{"formula": "BaZn₂O₃ (barium zinc oxide)", "sg": "Immm, no. 71", "xc": "PBEsol", "electron band mass [m0]": 0.29}
{"formula": "PtAg6", "sg": "I4/mmm", "xc": "PBEsol", "ρ_calc [g/cm³]": 12.23, "nearest-neighbor distance averaged over all atoms [Å]": 2.827, "lattice parameter a [Å]": 2.839, "c [Å]": 28.37, "mean Pt-site bond distance (CN = 12) [Å]": 2.821}
{"formula": "Sc₅HfN₆ (scandium hafnium nitride)", "sg": "C2/m, no. 12", "xc": "HSE06", "average DOS within approximately ±0.4 eV of the Fermi level [states/eV per atom]": 0.103}
{"formula": "Pb2PdO3", "sg": "Immm", "xc": "PBEsol", "enthalpy of formation [eV/atom]": -0.8}
{"formula": "ordered Cd₀.₆Zn₀.₄Te", "sg": "Cm, no. 8", "xc": "Stillinger-Weber (force field)", "volume [Å³ per atom]": 32}
{"formula": "COSe", "sg": "R3m, no. 160", "case": "at 1 gigapascals", "xc": "rev-vdW-DF2", "remark": "doubtful", "electron band mass [m0]": 1.84}
{"formula": "SrCrF₆ (strontium chromium fluoride)", "sg": "R3̄m, no. 166", "xc": "PBEsol", "K0 [GPa]": 64}
{"formula": "K2NaNF6", "sg": "Fm-3m", "xc": "evGW0@r2SCAN", "calculated E_gap [eV]": 6.2}
{"formula": "Pt₅PdSe₁₂ (platinum palladium selenide)", "sg": "C2/m, no. 12", "xc": "r2SCAN+D3(BJ)", "enthalpy of formation [eV/atom]": -0.4}
{"formula": "Cu₃Pd₃C₂ (copper palladium carbide)", "sg": "R32, no. 155", "xc": "r2SCAN", "remark": "doubtful: it includes the strain energy of another functional's geometry", "enthalpy of formation [eV/atom]": 0.4}
{"formula": "Mn2Ru3Zn", "sg": "P-3m1", "xc": "PET-OMat-S (machine-learned potential)", "remark": "without LO-TO splitting", "highest optical phonon frequency at Γ [cm-1]": 249}
{"formula": "Hf₂TiWNi₂Si₆", "sg": "Cm, no. 8", "xc": "PBEsol", "remark": "doubtful: the average over energy may be far from the value at the Fermi level itself, and can even change the other way", "average DOS within approximately ±0.4 eV of the Fermi level [states/eV per atom]": 0.555}
{"formula": "intermetallic TaTiW₂", "sg": "Fm3̄m, no. 225", "xc": "vdW-DF2", "softest optical mode frequency at q = 0 (negative if unstable) [cm-1]": 128.9}
{"formula": "intermetallic CoPd₂Ni₄", "sg": "R3m, no. 160", "xc": "EAM (force field)", "elastic stiffness constant C44 [GPa]": 51.21, "Hill-averaged Poisson ratio": 0.333, "longitudinal sound speed in the polycrystalline material [km/s]": 4.859, "speed of sound (shear waves, polycrystal) [km/s]": 2.432, "elastic Debye temperature θD [K]": 351.8}
{"formula": "In₄Al₃P₂As₅", "sg": "R3m, no. 160", "xc": "r2SCAN", "harmonic mean of the directional hole effective masses [m0]": 0.213}
{"formula": "alpha-molybdenum diboride", "xc": "rSCAN", "calculated E_gap [eV]": 0.0, "measured": "band gap = 0 eV (hexagonal, metallic, no gap)"}